Calculated properties

amorphous Ga-Zn oxide (Ga:Zn = 1:5), Zn atom (bonded to 4 O; 3.49 Å from the defect) at an O vacancy holding one H (charge +1; as H on metal; the missing O was bonded to 2 Ga and 1 Zn; nearest metals Ga at 1.7 Å, Zn at 1.8 Å, Ga at 3.0 Å, Zn at 3.5 Å and Zn at 3.5 Å)
functional: HSE06 on r2SCAN geometries
remark: such values missed their lab check; a learned potential made the glass; includes a lasting rearrangement of the glass
quadrupole coupling C_Q of ⁶⁷Zn: -28.3 MHz